Task: estimate the PET-MAD-S 1.6 (machine-learned potential) result for PbCuPF (P4/mmm).
Answer: bulk modulus K 64 GPa

Task: estimate the DFT-PBE result for SrCaVO4 (I4mm).
Answer: density of states within about 0.2 eV of the Fermi energy 0.306 states/eV per atom, degree of spin polarisation around E_F 83.42 % and maximum local spin moment 0.767 Bohr magnetons

Q: What does DFT (LDA) give for Co3Cu2 (P-3m1)?
A: The total magnetic moment per atom is 0.9 μB/atom.

Task: estimate the DFT-PBEsol result for InN (F-43m) (-3% (001) biaxial strain).
Answer: E_strained − E_unstrained 13.03 meV per atom and average in-plane stress (tensile positive) -4.492 GPa

Task: estimate the DFT-PBE result for willemite-II Si3N4 (I-43d).
Answer: cell parameter a 6.488 Å, density 3.412 g cm⁻³, nearest-neighbor distance averaged over all atoms 1.756 Å, d_min(N–first shell) 1.756 Å and longest N–neighbour distance in the first coordination sphere 1.756 Å
As measured, Si3N4 (β, P63/m) has a density of 3200 kg/m³.

Task: estimate the DFT-r2SCAN result for PbPd2O3 (Cmmm) (at p = 12 GPa).
Answer: longest Pb–neighbour distance in the first coordination sphere 2.576 Å and dilatation ΔV/V -12.18 %

Task: estimate the PET-OMAD-S (machine-learned potential) result for TiMoN2 (P63/mmc).
Answer: ΔH_f -1.2 eV atom⁻¹

Task: estimate the WC result for cubic perovskite KPbBr3 (Pm-3m) (remark: doubtful: it includes the strain energy of another functional's geometry).
Answer: ΔH_f -1.3 eV atom⁻¹

Q: What does DFT-PBEsol give for Pt2ZnAg (P4/mmm) (-1% biaxial strain in the (001) plane)?
A: The minimum optical phonon frequency ω_min at the Γ point (imaginary modes negative) is 101.8 1/cm.

Q: What does DFT-PBEsol give for CsKMnF4 (I4mm) (cell parameters taken from RbKMnF4)?
A: The nearest-neighbor distance averaged over all atoms is 2.258 Å and the average distance from the Cs site to its 9 nearest neighbors is 2.951 Å.

Q: What does DFT-r2SCAN give for ReTe2 (Pa-3) (remark: doubtful: it includes the strain energy of another functional's geometry)?
A: The energy relative to the 2H phase is 46.57 meV per atom.

Q: What does PBE+D3(BJ) give for ordered GaSe0.75S0.25 (P3m1)?
A: The VRH shear modulus G is 19.98 GPa, the Hill-averaged Young's modulus is 49.62 GPa, the single-crystal elastic constant C11 is 96.34 GPa, the single-crystal elastic constant C12 is 26.53 GPa and the single-crystal elastic constant C13 is 11.35 GPa.

Task: estimate the DFT-PBE result for ZnReS4 (P2/m) (at p = 12 GPa).
Answer: density of states within about 0.2 eV of the Fermi energy 0.443 states/eV per atom

Task: estimate the DFT-PBEsol result for Al8As7Sb (Pm) (+2.4% uniaxial strain along [010]).
Answer: harmonic mean of the directional hole effective masses 0.298 m_0, E_strained − E_unstrained 4.112 meV per atom and applied uniaxial stress (σ > 0 for tension) 2.302 GPa

Q: What does HSE06@PBE give for ordered SrHf0.5Zr0.5O3 (P4/mbm) (ε_biax = +2.4% in the (001) plane, all other strains zero)?
A: The calculated band gap E_g is 5.5 eV.

Q: What does GFN1-xTB (tight binding) give for Sn3Ge5 (P3m1)?
A: The minimum optical phonon frequency ω_min at the Γ point (imaginary modes negative) is 20.21 1/cm.

Task: estimate the DFT-PBE result for LiAg3Rh2O6 (C2/m) (+4.5% uniaxial strain parallel to [001]).
Answer: volume 13 Å³/atom

Task: estimate the PBE+D3(BJ) result for CuSn3O4 (P4mm).
Answer: density of states within about 0.2 eV of the Fermi energy 0.216 states/eV per atom

Q: What does LAK give for Li8HfO6 (R-3) (at p = 2.5 GPa)?
A: The volume is 9 Å³/atom.

Q: What does DFT-PBE give for ordered Sc0.5Al0.5N (R3m)?
A: The VRH shear modulus G is 57.99 GPa, the Hill-averaged Young's modulus is 154.9 GPa, the single-crystal elastic constant C11 is 266.8 GPa, the single-crystal elastic constant C12 is 101.2 GPa and the single-crystal elastic constant C13 is 90.67 GPa.

Q: What does DFT (LDA) give for 2H-SiC (P63mc) (started as wurtzite)?
A: The ΔH_f is -0.3 eV atom⁻¹.
In the lab, SiC (cubic, beta, F-43m) shows a formation enthalpy of -65.3 kJ/mol (298.15 K).

Q: What does HSE06@PBE give for WMo3S8 (Cm) (+2% uniaxial strain along [010])?
A: The calculated smallest valence-to-conduction band gap at the same k-point is 1.774 eV.

Q: What does DFT-PBEsol give for ordered BaHf0.5Zr0.5O3 (Fm-3m) (-0.5% (001) biaxial strain)?
A: The density is 7.374 g cm⁻³, the nearest-neighbor distance averaged over all atoms is 2.245 Å, the d_min(Zr–first shell) is 2.086 Å, the longest Zr–neighbour distance in the first coordination sphere is 2.103 Å and the out-of-plane strain normal to (001) is 0.257 %.

Q: What does DFT-r2SCAN give for ordered Sn1.5Si0.5C (Cm)?
A: The density is 5.805 g cm⁻³, the nearest-neighbor distance averaged over all atoms is 2.057 Å, the cell parameter a is 13.08 Å, the unit-cell edge length b is 2.748 Å, the c-axis lattice parameter is 7.568 Å and the conventional unit cell angle β is 120.8 deg.

Q: What does PBE+D3(BJ) give for SiSe2 (Ibam)?
A: The harmonic mean of the directional hole effective masses is 1.181 m_0.

Q: What does RPBE give for MnCdTe2 (P-3m1)?
A: The ΔH_f is -0.2 eV atom⁻¹.

Task: estimate the PET-OMat-S (machine-learned potential) result for Rb5Cd2As3 (I4/mmm).
Answer: volume 35 Å³/atom

Task: estimate the rSCAN result for W5Ta (Cmmm).
Answer: density of states within about 0.2 eV of the Fermi energy 0.373 states/eV per atom

Task: estimate the HSE06@PBE result for Y3In4AlN8 (C222) (+4.5% uniaxial strain along [100], other dimensions held).
Answer: calculated band gap E_g 1.6 eV

Q: What does PBE+U give for EuSiCO (P3m1)?
A: The total magnetic moment per atom is 1.6 μB/atom.

Q: What does PET-MAD-S 1.6 (machine-learned potential) give for L12 NaPb3?
A: The VRH shear modulus G is 11.76 GPa, the Hill-averaged Young's modulus is 31.59 GPa, the single-crystal elastic constant C11 is 44.09 GPa, the single-crystal elastic constant C12 is 28.11 GPa, the single-crystal elastic constant C44 is 15.25 GPa and the Poisson's ratio (Hill) is 0.343.

Task: estimate the DFT (LDA) result for CdSn2ZnO4 (P4mm) (at 6 GPa).
Answer: volume 14 Å³/atom